First-principles data

Q: What does r2SCAN give for W on Ga's site in InGaZnO4 (space group P2/m) (Ga and Zn ordered in rows, charge +3, atom: Zn with 4 O at 1.91 to 2.10 Å, 3.4 Å from the defect)?
A: The ground-state q$_{Bader}$(Zn) is 1.32 e and the defect-induced change in the Bader charge on zinc is -0.01 e.

Q: What does HSE06 on r²SCAN geometries give for an O atom (bonded to 4 In; 3.86 Å from the defect) at an O vacancy (charge +2; the missing O was bonded to 1 In, 2 Ga and 1 Zn; nearest metals In at 2.2 Å, Ga at 2.2 Å, Ga at 2.4 Å, Zn at 3.1 Å and Ga at 3.2 Å) in a-In–Ga–Zn–O with cation ratio In:Ga:Zn = 4:2:3 (remark: such values missed their lab check; a learned potential made the glass; the structure isn't a minimum in HSE06)?
A: The electric quadrupole coupling constant C_Q of the O-17 nucleus is 2.13 MHz.

Task: estimate the PBE0-D3(BJ)//ωB97X-D3(BJ) result for the gas-phase ion-pair formation e⁻ + MoCpH(CO) → MoCpH⁻ + CO⁺ + e⁻ (remark: not checked against measurements).
Answer: thermodynamic threshold energy at 0 K 15.04 eV

Q: What does HSE06 on r²SCAN+rVV10 geometries give for the 180° domain wall on the (10$\bar{1}$0) plane in wurtzite AlN (IDB* zigzag inversion domain boundary, +3% biaxial strain perpendicular to the c axis) (remark: not checked against measurements; small changes of the gap are unreliable)?
A: The computed E$_{g}$ (of a single domain, on the supercell's k-mesh) is 4.99 eV, the computed E$_{g}$ (with the walls, on the supercell's k-mesh) is 4.89 eV, the valence band edge relative to the single-domain value is 0.07 eV and the CBM shift with respect to the single domain is -0.03 eV.

Q: What does ωB97M-V//ωB97X-D3(BJ) give for the breakup of free RuBr(CO)$_{2}$⁺ into the CO⁺ fragment ion and its neutral partner RuBr(CO) (remark: not checked against measurements; a ground state's spin is unsure)?
A: The ΔE$_{diss}$(0 K) is 7.61 eV.

Task: estimate the r²SCAN+rVV10 result for bis(ethylcyclopentadienyl)ruthenium adsorbed on a full inhibitor layer of (dimethylamino)trimethylsilane (bound by SiMe3(NMe2) + H* → SiC3H9* + C2H7N; 2.5 per nm²), less one molecule per cell, on disordered RuO$_{2}$ layer on Ru(0001), with 3.8 OH per nm² (a model of ruthenium's native oxide) (1.57 nm² supercell) (remark: one patch of a glass that a learned potential made).
Answer: closest H···O contact, H of the molecule to O of the surface 2.06 angstrom, precursor Ru height above the top non-hydrogen atom of the undisturbed layer 1.2 angstrom and net Bader charge on the adsorbed molecule 0.26 e

Q: What does scalar-relativistic r²SCAN give for a two-atom system of uncharged Rh and Pb in free space (lowest electronic state found, interaction energy divided by the bare nuclear Coulomb repulsion) (remark: not checked against measurements; lacks spin-orbit coupling, which matters here)?
A: The V(r)/[Z₁Z₂e²/(4πε₀r)] at a separation of 1.8 Å is 0.000214, the V(r)/[Z₁Z₂e²/(4πε₀r)] at a separation of 2 Å is 9.57e-06, the V(r)/[Z₁Z₂e²/(4πε₀r)] at a separation of 2.2 Å is -8.21e-05 and the V(r)/[Z₁Z₂e²/(4πε₀r)] at a separation of 2.4 Å is -0.000116.

Q: What does rev-vdW-DF2 give for C$_{2}$H$_{4}$ adsorbed on RhAl(110) exposing both Al and Rh atoms (remark: this method missed its lab check)?
A: The E$_{ads}$ (negative if bound) is -1.10 eV and the formation energy (reference species: CH$_{4}$(g), H$_{2}$(g)) is 1.25 eV.

Q: What does HSE06 give for a Si dangling bond (backed by two Si and one Ge, a centre of the Pb family) near the interface of SiO$_{2}$/Si$_{0.5}$Ge$_{0.5}$(001) strained to Si (0.9 Å into the Si0.5Ge0.5 from interface 1, total charge +1, reaction: Si-H + H on an anion → bare Si + H2) (remark: one path at one site in one model; this method missed its lab check)?
A: The E$_{a}$,rev is 0.20 eV.

Task: estimate the DD-PBE0 on HSE06 geometries result for C on O's site next to interstitial H in HfZrO4 (space group Pc) (polar orthorhombic phase, Hf and Zr in alternate (001) planes, charge 0, spin 1/2, on the O site with 2 Hf and 1 Zr at a mean 2.11 Å, about C1 symmetry, nucleus: Zr with 6 O at 2.05 to 2.29 Å and 1 C at 2.30 Å, 2.3 Å from the atom with the most spin) (remark: this charge is never the stable one; the isotropic part lacks core polarization).
Answer: Zr-91 spin-dipolar hyperfine constant A$_{dip}$ (A∥ = A$_{iso}$ + 2A_dip) -9.56 MHz

Q: What does r²SCAN+rVV10 give for wurtzite AlN with Zn on 8.33% of the cation sites and Ti on 8.33% of the cation sites ((0001) film at 0% biaxial strain, one quasi-random Al40Zn4Ti4N48 cell, single domain) (remark: this method missed its lab check)?
A: The clamped-film piezoelectric coefficient d$_{33}$,f along the film normal is 5.24 pm/V.

Task: estimate the ωB97M-V//ωB97X-D3(BJ) result for gaseous Co(CO)(NO) (name: carbonyl(nitrosyl)cobalt) (remark: not checked against measurements; spin-contaminated; not a one-electron transition, so may not be a spectrum's first strong band).
Answer: vertical electron detachment energy of the anion 1.96 eV